Calculated properties

When ordered In₁.₅Al₀.₅NP [Cm] is calculated with PBEsol, the mean P–neighbor distance (4 nearest neighbors) is 2.434 Å.
We ran r2SCAN on Ga3AlN2SbP [Cm] and found that its mean P–neighbor distance (4 nearest neighbors) is 2.397 Å and its mean Sb–neighbor distance (4 nearest neighbors) is 2.573 Å.
We ran r2SCAN on As1 Ca1 N4 P1 [Cc] and found that its mean P–neighbor distance (4 nearest neighbors) is 1.650 Å and its mean As–neighbor distance (4 nearest neighbors) is 1.783 Å.
When ordered Mg₀.₅Hg₀.₅SnAs₀.₅P₁.₅ [P1] is calculated with r2SCAN, the mean P–neighbor distance (4 nearest neighbors) is 2.542 Å.
We ran r2SCAN on As6 Mg4 P1 V1 [Cm] and found that its mean P–neighbor distance (4 nearest neighbors) is 2.299 Å and its mean V–neighbor distance (4 nearest neighbors) is 2.357 Å.
When As1 Mg4 N6 P1 [Cm] is calculated with r2SCAN, the mean P–neighbor distance (4 nearest neighbors) is 1.662 Å and the mean As–neighbor distance (4 nearest neighbors) is 1.794 Å.
When ordered KMgAs₀.₅P₀.₅ [P2₁/m] (superlattice, 2/2 stacking) is calculated with r2SCAN, the mean P–neighbor distance (4 nearest neighbors) is 2.630 Å and the mean As–neighbor distance (4 nearest neighbors) is 2.703 Å.
When ordered In₀.₅Ga₀.₅As₀.₂₅P₀.₅Sb₀.₂₅ [P2] is calculated with r2SCAN, the mean P–neighbor distance (4 nearest neighbors) is 2.502 Å and the mean As–neighbor distance (4 nearest neighbors) is 2.562 Å.
We ran r2SCAN on ordered Ga₀.₂₅Al₀.₇₅P₀.₇₅As₀.₂₅ [Pm] and found that its mean P–neighbor distance (4 nearest neighbors) is 2.379 Å.
We ran HSE06 on tristrontium diphosphide [C2/m] and found that its mean P–neighbor distance (4 nearest neighbors) is 3.031 Å.
We ran HSE06 on ordered In₀.₂₅Al₀.₇₅P₀.₅Sb₀.₅ [Cm] and found that its mean P–neighbor distance (4 nearest neighbors) is 2.475 Å.